Computed values

Crystal & Space group & Theory & Result & experiment \\
\hline
orthorhombic Mn2Mg5O8 & Immm & HSE & calculated direct gap E_g^dir 2.35 eV; ρ_calc 3.98 g/cm3; E_hull (compound itself excluded from the hull) 40 meV per atom & - \\
rhombohedral LuTlCl6 & R-3 & HSE & calculated direct gap E_g^dir 3.26 eV & - \\
monoclinic Ti2ScNaSe2S4 & C2/m & HSE & calculated direct gap E_g^dir 1.57 eV & - \\
monoclinic Cd2MgO3 & C2/m & HSE & calculated direct gap E_g^dir 2.06 eV; calculated E_g^SOC 1.84 eV & - \\
orthorhombic As2Te3 & Pnma & HSE & calculated direct gap E_g^dir 0.67 eV & As2Te3 (monoclinic, C2/m): band gap 1.0 eV (0 K) \\
monoclinic Ag2Te3O8 & P21/c & HSE & calculated direct gap E_g^dir 3.21 eV; calculated E_g^SOC 3.16 eV & - \\
orthorhombic Ca2As2O7 & Pnma & HSE & calculated direct gap E_g^dir 5.66 eV; calculated E_g^SOC 5.66 eV & - \\
CH & P-3m1 & HSE & calculated direct gap E_g^dir 4.82 eV & - \\
rhombohedral AlScO3 & R-3 & HSE06+D3 & calculated direct gap E_g^dir 6.57 eV; ρ_calc 4.07 g/cm3; E_hull (compound itself excluded from the hull) 69 meV per atom & AlScO3 (perovskite, Pnma): density 4.28 g/cm³ \\
orthorhombic BaO & Cmcm & HSE & calculated direct gap E_g^dir 4.18 eV & BaO (NaCl type, Fm-3m): smallest direct gap 3.98 eV (single crystal, 2 K, direct gap at X point) \\
rhombohedral GeSi7 & R-3m & HSE & calculated direct gap E_g^dir 1.08 eV; calculated E_g^SOC 1.06 eV & - \\
Lu2CrO6 & I-42m & HSE & calculated direct gap E_g^dir 3.84 eV & - \\
Ag2Cd7S8 & I-4m2 & r²SCAN+rVV10 & calculated direct gap E_g^dir 1.31 eV & - \\
rhombohedral W3TeS5 & R3m & HSE & calculated direct gap E_g^dir 1.18 eV; calculated E_g^SOC 0.70 eV & - \\
tetragonal CdAs2 & I4122 & HSE & calculated direct gap E_g^dir 1.50 eV; calculated E_g^SOC 0.93 eV & band gap 1.0 eV (298 K) \\
NaLiCaZrF8 & I-4 & HSE & calculated direct gap E_g^dir 8.62 eV; ρ_calc 3.47 g/cm3; E_hull (compound itself excluded from the hull) 21 meV per atom & - \\